First-principles data

| Formula | Space group | Case | Functional | Remark | Top optical phonon [cm⁻¹] |
|---|---|---|---|---|---|
| SnCdAg2S3Se | #8 | - | HISS | without LO-TO splitting | 354 |
| GaAl3C2O2 | #42 | -0.8% uniaxial deformation along [010] | r2SCAN | without LO-TO splitting | 825 |
| PtAu3 | Pm-3m | on the lattice of PtPd3 | HSE06 | without LO-TO splitting | 213 |
| IrHfGe2 | #129 | - | PBEsol | without LO-TO splitting | 238 |
| Cu3CaB | #99 | using the CaPd3B cell parameters | HSE06 | without LO-TO splitting | 480 |
| AlAgZr2 | #123 | +0.5% uniaxial deformation along [110] | PBEsol | without LO-TO splitting | 301 |
| MoRuIrO6 | P3m1 | - | PBEsol | without LO-TO splitting | 601 |
| In4PN3 | Cm | - | r2SCAN | without LO-TO splitting | 520 |
| In4P2AsSb | P3m1 | -2% biaxial strain in the (0001) plane | PBEsol | without LO-TO splitting | 318 |
| Sn2AlYMg | #156 | - | PBEsol | without LO-TO splitting | 255 |
| TiHf3C4 | #47 | - | r2SCAN | without LO-TO splitting | 717 |
| MgAgP | P4/nmm | - | r2SCAN | without LO-TO splitting | 330 |
| Y6PO12 | #148 | - | r2SCAN | without LO-TO splitting | 667 |
| ScInCs2S4 | #164 | - | PBEsol | without LO-TO splitting | 333 |
| Au3Sn | Pmmn | - | HSE06 | without LO-TO splitting | 135 |
| GaAl3As2BiSb | #8 | - | r2SCAN | without LO-TO splitting | 353 |